Calculated properties

| Crystal | Symmetry | System | Method | Longitudinal sound velocity vl (polycrystalline) [km/s] | Polycrystalline shear wave velocity [km/s] | ΘD (elastic) [K] | experiment |
|---|---|---|---|---|---|---|---|
| Ga6As5N | P31m | - | SOGGA | 5.080 | 2.869 | 349.5 | - |
| B4As3P | Cm | - | r2SCAN | 8.547 | 5.574 | 770.5 | - |
| AlB3SbAs3 | Pm | - | PBEsol | 6.505 | 3.986 | 511.9 | - |
| Cs5Rb3Te4 | Pm | - | PBEsol | 2.023 | 0.986 | 90.52 | - |
| Al7P4Sb2As | P1 | - | SevenNet-l3i5 (machine-learned potential) | 5.822 | 3.182 | 367.9 | - |
| ZnInGaTe2Se2 | C2 | - | PBEsol+U+D3(BJ)-ATM | 3.413 | 1.893 | 209.4 | - |
| NaCaHgSb | F-43m | - | PET-OMAD-S (machine-learned potential) | 3.177 | 1.855 | 206.6 | - |
| GaAlB2N4 | Pm | - | PBEsol | 10.61 | 6.277 | 1027 | - |
| InGa2AlSb4 | Amm2 | - | PBEsol | 3.973 | 2.219 | 236.2 | - |
| YNi4Cu | F-43m | - | SevenNet-0 (machine-learned potential) | 5.093 | 2.236 | 315.4 | - |
| K2PdH6 | Fm-3m | - | MACE-MPA-0 (machine-learned potential) | 3.881 | 2.031 | 271.7 | - |
| Cs2CaMgF6 | Fm-3m | - | PET-MAD-S 1.6 (machine-learned potential) | 5.012 | 2.864 | 373.4 | - |
| NbV2Al3 | C2/m | - | PBEsol | 6.891 | 3.661 | 496.9 | - |
| NaYOsH6 | F-43m | - | PET-MAD-S 1.6 (machine-learned potential) | 4.616 | 2.684 | 415.2 | - |
| ullmannite-type IrBiTe | - | - | PET-OMAD-S (machine-learned potential) | 3.992 | 2.263 | 262.6 | - |
| SrCaIr4Ge4 | Cmmm | - | PBEsol | 4.517 | 2.608 | 328.2 | - |
| ZrWSi | Fmmm | - | PBEsol | 5.759 | 3.271 | 429.2 | - |
| TiHfWC3 | Imm2 | - | PBEsol | 7.162 | 4.339 | 648.3 | - |
| InAl5P6 | C222 | - | HSE06 | 7.298 | 4.113 | 491.6 | - |
| NbFeP | F-43m | - | PET-OMat-S+D3(BJ) (machine-learned potential) | 7.131 | 3.980 | 547.7 | - |
| MoNiGa | Imma | - | PBEsol | 6.283 | 3.437 | 487.8 | - |
| ZrRhP | F-43m | - | PET-OMat-S+D3(BJ) (machine-learned potential) | 5.886 | 2.888 | 373.5 | - |
| Ta2NbWMo2 | Cmmm | - | PBEsol | 5.096 | 2.499 | 329.1 | - |
| La2LuY3Bi6 | C2/m | - | PBEsol | 3.372 | 1.890 | 197.8 | - |
| Hg4S3Te | R3m | - | LDA | 3.163 | 1.295 | 145.1 | - |
| CaF2 | Fm-3m | initially fluorite-type | PET-OMAD-S (machine-learned potential) | 6.570 | 3.651 | 511.4 | longitudinal speed of sound = 6.68 km/s (fluorite, isotropic polycrystal average), transverse speed of sound = 3.62 km/s (fluorite, isotropic polycrystalline average), Debye temperature = 474 K (from Debye-type fit to thermal expansion) |
| InGa3PSb2As | Pmm2 | - | PET-MAD-S 1.6 (machine-learned potential) | 4.312 | 2.470 | 274.1 | - |
| Ba2GaSbO6 | Fm-3m | - | PET-OMAD-S (machine-learned potential) | 6.063 | 3.504 | 491.6 | - |
| Ba5Ca3Cd2 | P1 | - | PBEsol | 2.512 | 1.430 | 135.0 | - |
| MgHfCoGa | F-43m | - | SevenNet-l3i5 (machine-learned potential) | 4.137 | 1.546 | 206.5 | - |
| SnCSi6 | Pmm2 | - | GFN1-xTB (tight binding) | 6.839 | 3.623 | 448.2 | - |
| In2Ga3AlP6 | Pmm2 | - | PBEsol | 5.734 | 3.233 | 383.1 | - |